Computed values

## Ti_Sc substitutional defect at the coincidence-site interface of Al$_3$Sc(111) and N-terminated WC-structured TaN(0001), on the most open Sc position, 1 solute per 0.87 nm², 1:4 surface-cell ratio, 0° in-plane rotation, TaN under -1.6% and -1.6% strain
r2SCAN results
remark: not checked against measurements; an idealized interface, with no sites tried inside the TaN
E$_{seg}$ vs. substitutional solute in bulk Al$_3$Sc (E$_{seg}$ < 0: segregation favored): 0.02 eV